Calculated properties

compound & symmetry & case & method & remark & result \\
\hline
RuHCl3* + H* -> RuCl3* + H2* on Al/Ru-terminated RuAl (110) & - & - & optB88-vdW//rev-vdW-DF2 & the same calculation in rev-vdW-DF2 missed its lab check; the path's real top is probably higher; probably too high; only an estimate, as no saddle converged & ΔE‡ from the separately adsorbed reactants 0.84 eV \\
In vacancy near the interface of Al2O3 on an In-terminated InP(001) surface & - & 6.5 Å from interface 1 toward the InP bulk, top cation-terminated (001) InP/Al2O3 boundary, bonds to 4 P & HSE06 & one site in one model; the defect moves or rebonds away from this site; this method missed its lab check & A_iso(115In) of the atom with the highest spin population, q = 0 2844.8 MHz \\
α-cristobalite SiO2(101) surface with 4.9 F atoms per nm² & - & Zr atom (bonded to 4 N, and to F of the surface) of intact adsorbed Zr(NMe2)4, adsorbed at a surface density of 0.61 × 10¹⁴ per cm² & r²SCAN+rVV10 & at best metastable, as a reacted form is lower & shortest Zr–N bond 2.03 angstrom; longest Zr-N bond distance 2.33 angstrom; length of the Zr-F bond to the substrate 2.28 angstrom; perpendicular height above the outermost heavy atom of the adsorbate-free substrate 1.7 angstrom \\
diffusion of the pair of substitutional Ru and a vacancy on Al sites in bulk CsCl-type IrAl & - & - & RPBE & not checked against measurements & migration barrier E_m 3.32 eV \\
Si(110) with an adlayer of H & - & band of the bend of SiH bonded to Ge and two Si (2 modes per cell) at the reacting site after the step H* + H* → H2(g) (at two bonded surface atoms (Ge-H and Ge-H)), simulation cell of 1.3 nm² & rev-vdW-DF2 & not checked against measurements; the product may have lower forms & IR intensity per cell with the field normal to the surface 1.3 km/mol \\
Re-doped 2H-MoS2 (P63/mmc) with 3.12% of Mo sites substituted (5.8×10²⁰ cm⁻³) & - & bulk layered structure, periodically repeated neutral impurities, r2SCAN+rVV10 lattice of the pure host, spin-orbit coupling not included & r²SCAN on r²SCAN+rVV10 geometries & the same calculation in HSE06 missed its lab check & optical effective mass along the c axis (undoped host, rigid bands, same electron concentration) 0.884 mₑ; rigid-band optical mass m*_opt perpendicular to c of the undoped crystal at matched electron density 0.637 mₑ \\
gas-phase oxidative addition of SiHCl3 to Ru(CO)3 to form RuH(SiCl3)(CO)3 & - & - & ωB97M-V//ωB97X-D3(BJ) & this method missed its lab check on transition metals' reaction enthalpies & molar reaction enthalpy Δ_rH at T = 298 K -197.2 kJ/mol; Gibbs free energy of reaction at 100 °C and 1 bar -129.9 kJ/mol; Gibbs free energy of reaction at 200 °C and 1 bar -111.2 kJ/mol; Gibbs free energy of reaction at 300 °C and 1 bar -92.5 kJ/mol; Gibbs free energy of reaction at 400 °C and 1 bar -74.0 kJ/mol \\
clean Al(111) surface & - & C atom (bonded to O and Co; one of 2 alike) of intact adsorbed CoCp(CO)2, adsorbed at a surface density of 0.91 × 10¹⁴ per cm² & r²SCAN ΔSCF on r²SCAN+rVV10 geometries & its lab check passed, but had no case like this; partly dissociated, with a bond stretched by over 18% & C 1s binding energy (referenced to the Fermi level, calibrated to one measured line) 286.15 eV \\
monoclinic ZrO2 & P21/c & Sn on Zr's site, net spin 0 μB at charge 0 and 1 μB at charge -1 & HSE06 + one-dimensional multiphonon theory & one charge is never the lowest (negative U); from an extrapolated curve; near or past the s-wave limit, so it only shows fast capture; such values missed their lab check badly, and real capture can be far faster & electron capture cross-section σ_n at room temperature via direct multiphonon emission, defect charge q = 0 before capture 6.3e-14 cm²; electron capture cross-section σ_n at 150 K via direct multiphonon emission, defect charge q = 0 before capture 9e-14 cm²; electron capture cross-section σ_n at 450 K via direct multiphonon emission, defect charge q = 0 before capture 5.1e-14 cm²; direct multiphonon electron capture coefficient at room temperature for the defect in charge state 0 4.2e-07 cm³/s; activation energy of the electron capture cross-section near 300 K, charge state 0 -0.01 eV \\
N on O's site near the interface of amorphous HfO2 on amorphous In3GaZn2O8 & - & 0.5 Å into the amorphous In3GaZn2O8 from interface 1, at a site bonded to 1 Ga + 1 Hf + 1 Zn & HISS & one site in one model; a metastable level in HSE06; includes a wider rearrangement of the stack; not converged with the cell's size; its depth differs with its charge; the same calculation in HSE06 missed its lab check & E(+4/+3) − E_V, with E_V of amorphous In3GaZn2O8 1.89 eV \\
amorphous oxide with a metal composition of In:Ga:Zn = 1:1:2 & - & In atom (neighbours O at 2.10, 2.11, 2.12, 2.14 and 2.36 Å; nearest metal Ga at 3.22 Å; 4.22 Å from the defect) at an O vacancy with one H 3.6 Å away (charge 0; as H on metal; the missing O was bonded to 1 In, 1 Ga and 2 Zn; the metals nearest to the vacant site are In at 2.0 Å, In at 2.0 Å, Zn at 2.1 Å, Ga at 2.6 Å and Zn at 3.3 Å) & r2SCAN & a learned potential made the glass; it may ionize in a larger cell; this form is never the stable one in HSE06 & s-orbital spin population in the atom's PAW sphere 0.006 electrons; l = 1 projected spin population in the atom's PAW augmentation sphere 0.002 electrons; local d spin magnetization in the PAW sphere 0.000 electrons \\
Re-substituted 2H-WSe2 (P63/mmc, 12.5% of the W sublattice, 2.0×10²¹ dopants/cm³) & - & bulk van der Waals crystal, ordered neutral dopants, lattice fixed at undoped-host r2SCAN+rVV10 values, mm2 (C2v) site, without spin-orbit coupling & LAK on r²SCAN+rVV10 geometries & not checked against measurements; another form is close in energy, and other methods may prefer it; its carriers are neither clearly free nor bound & total moment μ_tot per dopant 0.91 μB; local magnetization on Re 0.49 μB; spin moment on the atoms adjacent to Re 0.06 μB \\
amorphous-phase Y2Si2O7 & - & one H2 molecule & rev-vdW-DF2 on r²SCAN+rVV10 geometries & not checked against measurements; a learned potential made the glass; in some cells a lower path may be missing & permeation energy barrier ΔE_perm (top of the easiest pathway through the glass, with the free gas as zero), median value for 5 cells 1.45 eV; median diffusion barrier over 5 cells (highest point on the lowest-barrier path through the glass, relative to the lowest-energy site) 1.56 eV \\
O/Cu(111) at a coverage of 9.1 atoms/nm² & - & recoil ejection of O from the surface, outermost surface O, 3-fold coordinated to Cu, one run after a 6.88 eV kick straight out along the normal, lateral cell area 0.66 nm², 0 K & r²SCAN molecular dynamics & - & ΔE_pot at 6.1 fs 1.40 eV; ΔE_pot at 13.59 fs 3.90 eV; ΔE_pot at 24.32 fs 5.14 eV; ΔE_pot at 35.96 fs 5.59 eV; ΔE_pot at 53.2 fs 5.87 eV \\
single nitrogen vacancy near the interface of fully strained Al0.5Ga0.5N on (0001)-oriented GaN & - & 6.1 Å deep in GaN from interface 2, the N-polar (000-1) face of GaN in contact with Al0.5Ga0.5N, 4-fold Ga coordinated & HSE06 & one site in one model; a metastable level; this method missed its lab check & trap energy E_T − E_v in GaN band-edge reference, vertical transition +3 → +2 1.48 eV; E(q = +2, geometry of q = +3) − E(q = +2, relaxed geometry) 0.95 eV; trap energy E_T − E_v in GaN band-edge reference, vertical transition +2 → +3 -0.35 eV; E(q = +3, geometry of q = +2) − E(q = +3, relaxed geometry) 0.87 eV; mass-weighted structural difference between the equilibrium geometries in charge states +3 and +2 4.0 amu^½ Å \\
the reaction cyclo[CCCHCHCH]* → CCHCHCHC* on Al/Cu-terminated θ-CuAl2(101) & - & - & rev-vdW-DF2 & - & d(C–C) at the saddle point for the bond being cleaved 2.13 angstrom; magnitude of the TS imaginary frequency with the slab atoms held fixed 195 1/cm; Bader charge on the adsorbate in the transition state (net) -2.05 e; ZPE correction to the forward barrier -0.06 eV \\